Calculated properties

According to HSE, the (0 1 0) surface plane of AlZnCu₄ (C2/m, #12) (5.2 Å film) has a workfunction of 4.22 eV. At the optB86b-vdW level, the (0 0 1) surface plane of SnNiBa (P2₁3, #198) (13.7 Å film) shows a workfunction of 3.18 eV.